Formula & System & Functional & Remark & Result \\
\hline
heavily Ti-doped In$_{2}$O$_{3}$ (Ia-3) with 1.56% substitution on the In sublattice (4.8×10²⁰ cm⁻³) & neutral dopant in a periodic supercell, site coordinated by 6 O, undoped r2SCAN lattice parameters, site symmetry 2, without SOC & LAK on r²SCAN geometries & not checked against measurements; another form is close in energy, and other methods may prefer it & Fermi level above the conduction band edge (undoped host with as many electrons in jellium) 0.814 eV \\
amorphous indium gallium zinc oxide with an atomic ratio of In:Ga:Zn = 2:3:1 & O atom (bonded to 2 Ga and 1 Zn; 2.81 Å from the defect) at an O vacancy holding two H (charge 0; as two H on metals; the missing O was bonded to 1 In and 2 Ga; nearest metals Ga at 2.0 Å, In at 2.1 Å, Ga at 2.5 Å, In at 3.0 Å and Ga at 3.4 Å) & DFT-r2SCAN & not checked against measurements; a learned potential made the glass; with the core hole its sign may differ & initial-state O 1s binding-energy shift (relative to its element's mean in the defect-free film) 0.14 eV; initial-state O 1s binding-energy shift (relative to the same atom without the defect) 0.11 eV \\
H$_{2}$O* dissociation to OH* and H* on the Ir(211) surface with 1.6 preadsorbed EtCp ligands per nm² & A = 1.82 nm² & rev-vdW-DF2 & this method missed its lab check on clean surfaces' barriers; any barrier to entering the layer is left out & energy of the transition state relative to the gas-phase reactant -0.13 eV \\
aqueous cleavage of the Si-Si bond of SiHF-Si on an edge of a ten-atom cage cut from silicon and capped with H, as on a (100) face (a cluster model of silicon) by acid hydrolysis with H3O⁺ & with 3 extra explicit water molecules and 1 M etchant, via an associative route & ωB97M-V/C-PCM//B3LYP-D4 & this method missed its lab check; probably too high, as the hydronium must stay beside the bond & Gibbs energy of the reactant complex relative to the separated reactants (25 °C) 45.5 kJ/mol; Gibbs energy of the first transition state relative to the separated reactants (Si-O forms and 2 H transfers, 25 °C) 155.9 kJ/mol; Gibbs energy of the intermediate relative to the separated reactants (adduct, 25 °C) 152.4 kJ/mol; Gibbs energy of the second transition state relative to the separated reactants (Si-Si breaks and 2 H transfers, 25 °C) 183.3 kJ/mol; Gibbs energy of the product complex relative to the separated reactants (25 °C) -23.8 kJ/mol \\